Calculations on the aqueous cleavage of the Si-O bond of Si(GeH3)3-OH (a cluster model of SiGe) by HF2⁻ (3 further explicit waters, etchant at 1 mol/L, associative path) with ωB97M-V/SMD//B3LYP-D4 (remark: this method missed its lab check) yield a Gibbs energy barrier at 25 °C (largest rise from the reactants or any minimum reached first) of 49.4 kJ/mol, a log10 of the Eyring rate per bond in s⁻¹ (25 °C, 1 mol/L of etchant) of 4.1 and a log10 of the second-order Eyring rate constant per bond in L mol⁻¹ s⁻¹ (25 °C, dilute limit) of 4.1.

Calculations on the aqueous cleavage of the Cd-Te bond of Cd(OH)(H2O)2-TeH (a cluster model of CdTe) by HBr (3 further explicit waters, etchant at 1 mol/L, its parts already together, a path on which the metal first binds the new group) with PBE0-D3(BJ)/SMD//B3LYP-D4 (remark: this method missed its lab check; the metal has fewer neighbors than in many solids, so may react far more easily than its film; the metal may hold too few waters; ωB97M-V's barriers on metals are below measured ones) yield a Gibbs energy barrier at 25 °C (largest rise from the reactants or any minimum reached first) of 61.1 kJ/mol and a log10 of the Eyring rate per bond in s⁻¹ (25 °C, 1 mol/L of preassociated etchant) of 2.1.